First-principles data

## SiOC(CH3)(CHC(CH3)(O)) adsorbed on Pt(111)
rev-vdW-DF2 results
remark: some starts fell apart, so it may be short-lived
shortest O–Pt bond length between adsorbate and surface: 2.19 Å
shortest C–Pt bond length between adsorbate and surface: 2.12 Å
shortest Si–Pt bond length between adsorbate and surface: 2.26 Å
largest C-C bond length inside the adsorbate: 1.52 Å
max. C-O bond length (adsorbate): 1.46 Å
adsorbate O–Si bond length: 1.66 Å